| compound | space group | method | remark | result |
|---|---|---|---|---|
| Zr₃Hf₂C₅ | R-3m | PET-OMAD-S (machine-learned potential) | - | formation energy from the elements -0.96 eV atom⁻¹ |
| tungsten(VI) sulfide (WS₃) | P-42₁m | DFT-PBEsol | doubtful: it includes the strain energy of another functional's geometry | energy relative to the P6/mmm phase -59.09 meV atom⁻¹ |